| Crystal | Space group | Functional | Result |
|---|---|---|---|
| BaYInBr6 | P-31c | r²SCAN+rVV10 | n(Ba 5p) per atom summed over filled states 6.0; barium 5p band centre (filled states only, valence band top at zero) -12.38 eV; n(Y 4d) per atom summed over filled states 1.7; n(In 5s) per atom summed over filled states 2.0; indium 5s band centre (filled states only, valence band top at zero) -2.27 eV; n(In 5p) per atom summed over filled states 0.8 |
| C10H22Cl4N2Pt | P21/c | r²SCAN+rVV10 | n(C 2p) per atom summed over filled states 3.0; carbon 2p band centre (filled states only, valence band top at zero) -5.36 eV; n(Cl 3p) per atom summed over filled states 5.5; chlorine 3p band centre (filled states only, valence band top at zero) -2.52 eV |
| potassium molybdenum phosphide K₆MoP₄ | P6₃mc | r²SCAN+rVV10 | n(K 3p) per atom summed over filled states 6.0; potassium 3p band centre (filled states only, valence band top at zero) -14.31 eV; n(Mo 4d) per atom summed over filled states 5.1; n(P 3p) per atom summed over filled states 4.3; phosphorus 3p band centre (filled states only, valence band top at zero) -1.30 eV |
| Sr8Au2P | P-1 | r²SCAN | n(Au 5d) per atom summed over filled states 9.9; DOS-weighted average of E − EF over occupied Au 5d states -4.66 eV; n(P 3p) per atom summed over filled states 5.1; DOS-weighted average of E − EF over occupied P 3p states -2.36 eV |
| C₉H₁₆B₁₀O | P-1 | r²SCAN+rVV10 | n(C 2p) per atom summed over filled states 2.8; carbon 2p band centre (filled states only, valence band top at zero) -4.99 eV; n(H 1s) per atom summed over filled states 0.8; hydrogen 1s band centre (filled states only, valence band top at zero) -4.36 eV; n(B 2p) per atom summed over filled states 2.1; boron 2p band centre (filled states only, valence band top at zero) -3.99 eV |
| lead chromium sulfide PbCr₃S₅ | C2/m | r²SCAN | n(Pb 6s) per atom summed over filled states 1.9; DOS-weighted average of E − EF over occupied Pb 6s states -8.53 eV; n(Pb 6p) per atom summed over filled states 1.8; n(Cr 3d) per atom summed over filled states 4.7; DOS-weighted average of E − EF over occupied Cr 3d states -3.32 eV; n(S 3p) per atom summed over filled states 4.7 |
| Li2MnNpO6 | P1 | r²SCAN+U | n(O 2p) per atom summed over filled states 4.7; oxygen 2p band centre (filled states only, valence band top at zero) -2.78 eV |
| intermetallic Ta₄ZnGa | P4/mcc | r²SCAN | n(Ga 4p) per atom summed over filled states 2.6; DOS-weighted average of E − EF over occupied Ga 4p states -3.44 eV |
| intermetallic MgCu₂Au | Pmmn | r²SCAN | n(Cu 3d) per atom summed over filled states 9.8; DOS-weighted average of E − EF over occupied Cu 3d states -2.85 eV; n(Au 5d) per atom summed over filled states 9.8; DOS-weighted average of E − EF over occupied Au 5d states -5.30 eV |
| rubidium molybdenum fluoride RbMoF₄ | P2₁/c | r²SCAN+U | n(Rb 4p) per atom summed over filled states 6.0; rubidium 4p band centre (filled states only, valence band top at zero) -9.35 eV; n(Mo 4d) per atom summed over filled states 3.8; molybdenum 4d band centre (filled states only, valence band top at zero) -2.48 eV; n(F 2p) per atom summed over filled states 5.7; fluorine 2p band centre (filled states only, valence band top at zero) -4.23 eV |
| TlAlIrO6 | P-31c | r²SCAN | n(Ir 5d) per atom summed over filled states 6.1; iridium 5d band centre (filled states only, valence band top at zero) -4.89 eV; n(O 2p) per atom summed over filled states 4.9; oxygen 2p band centre (filled states only, valence band top at zero) -3.34 eV |
| Rb₁₀Te₄Se | I4/m | r²SCAN+rVV10 | n(Se 4p) per atom summed over filled states 5.4; selenium 4p band centre (filled states only, valence band top at zero) -0.26 eV |